Calculated properties

Within HSE06@PBE, lonsdaleite (C) (P6₃/mmc) is found to have a computed smallest direct gap of 6.290 eV. In the lab, C (diamond, Fd-3m) shows a smallest direct gap of 7.12 eV (natural diamond, onset of direct absorption, optical absorption).